When Cs2Ir5O10 in P-1 is calculated with DFT (r2SCAN), the shear modulus is 24 GPa and the Young's modulus is 65 GPa.

We ran DFT (r2SCAN) on TaZnSi2N4 in P-6m2 and found that its shear modulus is 91 GPa and its Young's modulus is 218 GPa.

When Mo3Ni2Na2O12 in C2/c is calculated with r²SCAN+U, the shear modulus is 26 GPa and the Young's modulus is 66 GPa.

When SnSe2 in Pnma is calculated with DFT (r2SCAN), the shear modulus is 17 GPa and the Young's modulus is 42 GPa.